1. FeCu3O6 [Cmmm], F substituting for O (4-fold site), 1 in 18: r2SCAN+rVV10 (remark: not the ground state; doubtful: the cell isn't fully relaxed) ΔE_sub -2.27 eV
2. BaSb2Zn2 [P-3m1, #164], (10-11) slab, film 10.5 angstroms in thickness: r2SCAN meta-GGA mean nearest-neighbour (NN) spacing 2.807 angstrom, slab thickness between the outermost nuclei 7.493 angstrom, shortest interatomic distance 2.575 angstrom
3. BiSbSc2 [Pbcm, #57], (010) slab, film 3.6 angstroms in thickness: HSE06 hybrid DFT (remark: doubtful: it includes the strain energy of another functional's geometry) surface energy per unit area 0.73 J/m²
4. AlC2TaTi2 [P-3m1, #164], cadmium-for-aluminum substitution (Cd_Al), 12.5% Cd doping: r2SCAN meta-GGA unit cell dimension a 3.085 angstrom, unit-cell edge length c 18.81 angstrom, average distance from the dopant site to its 12 nearest neighbors 3.010 angstrom, volume change per atom 0.845 %
5. CrF6K2Na [Fm-3m, #225]: HISS net magnetic moment μ 0.30 Bohr magnetons per atom
6. As2Mo3P6W [Cm, #8], neutral antisite arsenic on the molybdenum sublattice (As_Mo) (site 3 of 3), 36-atom host supercell: r2SCAN meta-GGA density of states N(E) averaged over approximately E_F ± 0.4 eV 0.210 states/eV per atom
7. AgMg3Sr4 [P4/mmm, #123], (110) slab, film 14.3 angstroms in thickness: HSE06 hybrid DFT workfunction 2.79 eV
8. CoIr3 [I4/mmm, #139], (100) slab, film 5.6 angstroms in thickness: DFT (PBEsol) (remark: doubtful) surface energy per unit area 3.25 J/m²
9. Ir6TaW [P4/mmm, #123], neutral antisite iridium on the tantalum sublattice (Ir_Ta), pure-element reservoirs, 32-atom supercell: r2SCAN+SOC (remark: doubtful: it includes the strain energy of another functional's geometry) defect formation energy 3.28 eV
10. GeSi5Ta3 [C2, #5]: r2SCAN meta-GGA polycrystalline transverse sound velocity 3.947 km/s, Debye temperature from elastic constants 529.5 K
11. InLa4MgPt4 [P4/m, #83]: PET-OMAD-S (machine-learned potential) polycrystalline transverse sound velocity 1.272 km/s, Debye temperature from elastic constants 148.4 K
12. AsGa4InSb4 [R3m, #160], (11-20) slab, film 6.5 angstroms in thickness: BEEF-vdW EA 4.66 eV
13. AgCu2I4 [I-4, #82]: HSE06 hybrid DFT density of states N(E) averaged over approximately E_F ± 0.4 eV 0.638 states/eV per atom
14. Ru2Si2Zr, slab cut parallel to the (100) plane, thickness: approx. 8 Å, indexing: ordered cell: DFT (PBEsol) density of states N(E) averaged over approximately E_F ± 0.2 eV 0.631 states/eV per atom
15. InLa2Zn [P4/mmm, #123], (110) slab, film 13.3 angstroms in thickness: HSE12 calculated bandgap 0.00 eV
16. Cl6InNiRb [P312, #149], (11-20) slab, film 12.7 angstroms in thickness: r2SCAN meta-GGA surface energy per unit area 0.23 J/m²
17. HfTaNb [I4mm], (100) surface, 6.7 Å film: HISS calculated bandgap 0.00 eV
18. GaRh2SnTa8 [P422, #89]: r2SCAN meta-GGA heat of formation -0.16 eV/atom
19. Ag4AuGa [Amm2, #38], germanium-for-gallium substitution (Ge_Ga), 1 of 6 replaced: BEEF-vdW density of states N(E) averaged over approximately E_F ± 0.4 eV 0.278 states/eV per atom
20. B8N3P4As [Pmm2], neutral B vacancy (site 2 of 6), 64-atom cell, from the pure elements: DFT-LDA (remark: doubtful: it includes the strain energy of another functional's geometry) defect formation energy 2.17 eV
21. CdSn2I6 [C2/m]: r2SCAN+D3(BJ)-ATM direction-averaged hole mass m_h (harmonic mean) 0.739 m₀
22. FeN3Sr3 [P63/m, #176], neutral lithium interstitial (Li_i), 28-atom host supercell: r2SCAN meta-GGA density of states N(E) averaged over approximately E_F ± 0.4 eV 0.210 states/eV per atom, net spin magnetization integrated over the cell 0.003 μ_B, maximum local spin moment 2.237 μ_B
23. AsCd2Mg2Te7Zn4 [P1, #1], near configuration: HSE06 hybrid DFT calculated width of the largest electronic gap close to E_F 1.916 eV, calculated ε(lowest unoccupied) − ε(highest occupied) 0.000 eV
24. SrCuZn3 [Cmcm]: PET-OMat-S (machine-learned potential) (remark: without LO-TO splitting) highest optical phonon frequency at Γ 181 cm⁻¹